Task: estimate the r2SCAN result for NaErS2 (R-3m).
Answer: calculated band-gap energy 1.38 eV

Q: What does PBE0@PBE give for ordered Ga0.375Al0.625As (P3m1) (+2.4% biaxial strain in the (11-20) plane, other dimensions held)?
A: The calculated band-gap energy is 1.98 eV.

Q: What does PBE give for Sr2Hg4TlIn (R-3m) (-1.2% uniaxial strain along [0001])?
A: The calculated band-gap energy is 0.00 eV.

Task: estimate the PBE0 result for Mn2P2S3Se3 (Cm) (remark: doubtful: the step to a band edge, which was taken from another method's bands, may not hold here).
Answer: calculated band-gap energy 3.01 eV

Task: estimate the HSE06 result for tungsten disulphide (P6_3/mmc) (-1.5% biaxial strain in the (0001) plane).
Answer: calculated band-gap energy 1.44 eV
When unstrained WS2 (2H, P63/mmc) is measured, the band gap is 1.4 eV (bulk, indirect).

Q: What does PBEsol give for a sheet of In4AlGaS6 (on the lattice of In4AlGaSe6)?
A: The calculated band-gap energy is 1.34 eV.

Task: estimate the PBE0 result for MgZn3S2Se2 (P3m1).
Answer: calculated band-gap energy 3.34 eV

Q: What does AM05 give for HfTiV2S8 (Cmm2)?
A: The calculated band-gap energy is 0.00 eV.

Task: estimate the LDA (VWN) result for Fe4Co3Ni (Cmmm).
Answer: calculated band-gap energy 0.00 eV

Task: estimate the HSE06@PBE result for MgCdHg2Te4 (Pmm2) (+1.5% uniaxial strain along [001]).
Answer: calculated band-gap energy 0.95 eV

Q: What does PBE0 give for GaBNP (P-6m2)?
A: The calculated band-gap energy is 1.29 eV.

Task: estimate the HSE06@PBE result for a 2D sheet of tin(IV) selenide.
Answer: calculated band-gap energy 1.44 eV

Q: What does rSCAN give for rutile-type CaBr2 (P42/mnm) (-1% uniaxial strain along [110])?
A: The calculated band-gap energy is 4.98 eV.

Task: estimate the PBEsol result for ordered TiGa0.5Al0.5 (Cmmm) (+0.75% uniaxial strain along [010]).
Answer: calculated band-gap energy 0.00 eV

Task: estimate the PBE+SOC result for a 2D sheet of indium monoselenide.
Answer: calculated band-gap energy 1.40 eV

Q: What does GFN1-xTB (tight binding) give for TiZr2TaSe8 (C2/m) (+0.75% biaxial strain in the (100) plane) (remark: doubtful: it relaxed to a cell whose proportions differ from the given one's by over 8%)?
A: The calculated band-gap energy is 0.00 eV.